A15 AlNb$_{3}$ (Pm$\bar{3}$n, cubic), Fe-for-Nb substitution, 1 in every 24 substituted; r2SCAN+rVV10; substitution energy: 0.92 eV
L10 FeNi (P4/mmm, tetragonal), W-for-Fe substitution, 1 in every 16 substituted; r²SCAN; substitution energy: 0.87 eV
HfSrO$_{3}$ (R$\bar{3}$c, rhombohedral), vanadium-for-Hf substitution, 1 in every 6 substituted; HSE; substitution energy: 3.18 eV
ZrGeO4 (I41/a), Ag substituting for Ge, 1 in 4; r²SCAN; substitution energy: 7.74 eV
1T-ZrTe2 (P-3m1), V substituting for Zr, 1 in 9; optB88-vdW (remark: doubtful: it includes the strain energy of another functional's geometry); substitution energy: 2.15 eV
AgVZr (P4/nmm, tetragonal), Mo-for-vanadium substitution, 1 in every 8 substituted; r2SCAN+SOC (remark: doubtful: it includes the strain energy of another functional's geometry); substitution energy: -0.25 eV
Ag$_{2}$HPO$_{4}$ (P3$_{1}$12, trigonal), Pb-for-Ag substitution (5-fold site), 1 in every 6 substituted; HSE; substitution energy: -0.30 eV
TiCoScSi$_{2}$ (C2/m, monoclinic), Fe-for-Co substitution, 1 in every 6 substituted; r²SCAN; substitution energy: 0.60 eV